Computed values

Q: What does r2SCAN+rVV10 give for the initially clean β-Si3N4(10-10) surface with 2 N replaced by 3 O at each of 3.0 sites per nm² (1.32 nm² cell) (remark: a rebuilt layer, which a real surface needn't reach; this coverage is unstable against its neighbours, or a lower structure was missed)?
A: The mean net atomic charge (Bader) of added O with 2 Si neighbours is -1.66 e and the ⟨d(O–Si)⟩ for added O bonded to 2 Si is 1.668 angstrom.

Task: estimate the r2SCAN+rVV10 result for the hydroxylated (-111) surface of monoclinic HfO2 (2.3 μ1-OH and 2.3 bridging OH per nm²) with 0.8 HCl per nm² adsorbed (1.31 nm² cell).
Answer: mean net atomic charge (Bader) of added H with 1 O neighbours 0.65 e and ⟨d(H–O)⟩ for added H bonded to 1 O 1.018 angstrom

Task: estimate the r2SCAN+rVV10 result for initially bare Si0.5Ge0.5(100), with buckled dimers (p(2×2)), after adsorbing 13.1 F per nm² (1.23 nm² cell) (remark: a rebuilt layer, which a real surface needn't reach; one random arrangement of the alloy).
Answer: mean net atomic charge (Bader) of added F with 1 Si neighbours -0.86 e and ⟨d(F–Si)⟩ for added F bonded to 1 Si 1.583 angstrom

Q: What does r2SCAN+rVV10 give for Si(111), with one H on each top Si atom, after adsorbing 0.9 HCl per nm² (1.15 nm² cell) (remark: a rebuilt layer, which a real surface needn't reach)?
A: The mean net atomic charge (Bader) of added H with 1 Si neighbours is -0.68 e and the ⟨d(H–Si)⟩ for added H bonded to 1 Si is 1.498 angstrom.

Task: estimate the r2SCAN+rVV10 result for Ru(0001), with a quarter layer of O in hcp hollows (2×2), after adsorbing 15.9 Cl per nm² (1.01 nm² cell) (remark: a rebuilt layer, which a real surface needn't reach).
Answer: mean net atomic charge (Bader) of added Cl with 2 Ru neighbours -0.39 e and ⟨d(Cl–Ru)⟩ for added Cl bonded to 2 Ru 2.371 angstrom

Task: estimate the r2SCAN+rVV10 result for initially bare TiN(111), ending in Ti, after replacing 1.1 N per nm² by 3 Cl each (0.93 nm² cell) (remark: its electronic state is in doubt).
Answer: mean net atomic charge (Bader) of added Cl with 3 Ti neighbours -0.78 e and ⟨d(Cl–Ti)⟩ for added Cl bonded to 3 Ti 2.501 angstrom

Task: estimate the r2SCAN+rVV10 result for wurtzite ZnO(0001), hydroxylated at 5.6 bridging OH per nm², with Cl substituted for 0.9 OH per nm² (1.08 nm² cell) (remark: a rebuilt layer, which a real surface needn't reach; the polar slab has an unscreened field).
Answer: mean net atomic charge (Bader) of added Cl with 2 Zn neighbours -0.70 e and ⟨d(Cl–Zn)⟩ for added Cl bonded to 2 Zn 2.493 angstrom

Q: What does r2SCAN+rVV10 give for the previously adsorbate-free (100) face of MgO loaded with 8.5 HF per square nanometer (1.41 nm² cell) (remark: a rebuilt layer, which a real surface needn't reach)?
A: The mean net atomic charge (Bader) of added F with 3 Mg neighbours is -0.91 e and the ⟨d(F–Mg)⟩ for added F bonded to 3 Mg is 2.000 angstrom.

Task: estimate the r2SCAN+rVV10 result for initially bare monoclinic ZrO2(-111), after replacing 6.8 O per nm² by 2 F each (1.33 nm² cell).
Answer: mean net atomic charge (Bader) of added F with 1 Zr neighbours -0.66 e and ⟨d(F–Zr)⟩ for added F bonded to 1 Zr 1.890 angstrom

Q: What does r2SCAN+rVV10 give for the previously adsorbate-free (110) face of InP loaded with 6.1 HF per square nanometer (1.47 nm² cell)?
A: The mean Bader charge (added F bonded to 1 H and 1 In) is -0.77 e, the mean F-In bond length (added F bonded to 1 H and 1 In) is 2.192 Å and the mean F-H bond length (added F bonded to 1 H and 1 In) is 1.132 Å.

Q: What does r2SCAN+rVV10 give for the initially clean α-Al2O3(0001) surface with 7.3 O atoms per nm² each replaced by 2 Cl (1.37 nm² cell) (remark: a rebuilt layer, which a real surface needn't reach)?
A: The mean net atomic charge (Bader) of added Cl with 2 Al neighbours is -0.84 e and the ⟨d(Cl–Al)⟩ for added Cl bonded to 2 Al is 2.314 angstrom.

Q: What does r2SCAN+rVV10 give for the surface of amorphous InGaZnO4, initially clean, with HBr adsorbed at an areal density of 3.4 nm⁻² (1.16 nm² cell) (remark: a rebuilt layer, which a real surface needn't reach; one patch of a glass that a learned potential made)?
A: The mean net atomic charge (Bader) of added Br with 1 Ga neighbours is -0.54 e and the ⟨d(Br–Ga)⟩ for added Br bonded to 1 Ga is 2.288 angstrom.

Q: What does r2SCAN+rVV10 give for silanol-terminated alpha-quartz SiO2 (0001) surface (9.7 geminal OH/nm²) after a HF uptake of 0.7 molecules/nm² (1.44 nm² cell)?
A: The mean net atomic charge (Bader) of added F with 1 Si neighbours is -0.87 e and the ⟨d(F–Si)⟩ for added F bonded to 1 Si is 1.578 angstrom.

Task: estimate the r2SCAN+rVV10 result for AlN(10-10), with one F on each top Al and one H on each top N, after replacing 1.1 N per nm² by 3 F each (0.93 nm² cell) (remark: a rebuilt layer, which a real surface needn't reach).
Answer: mean net atomic charge (Bader) of added F with 1 Al neighbours -0.87 e and ⟨d(F–Al)⟩ for added F bonded to 1 Al 1.653 angstrom

Q: What does r2SCAN+rVV10 give for hydroxylated bixbyite In2O3(111), with 3.4 bridging OH per nm², after replacing 3.4 OH per nm² by Cl (1.78 nm² cell)?
A: The mean net atomic charge (Bader) of added Cl with 2 In neighbours is -0.66 e and the ⟨d(Cl–In)⟩ for added Cl bonded to 2 In is 2.647 angstrom.

Q: What does r2SCAN+rVV10 give for hydroxylated anatase TiO2(001) at 4.7 terminal OH per 100 Å² after adsorbing 1.6 HF per 100 Å² (1.28 nm² cell) (remark: a rebuilt layer, which a real surface needn't reach)?
A: The mean net atomic charge (Bader) of added F with 1 Ti neighbours is -0.67 e and the ⟨d(F–Ti)⟩ for added F bonded to 1 Ti is 1.818 angstrom.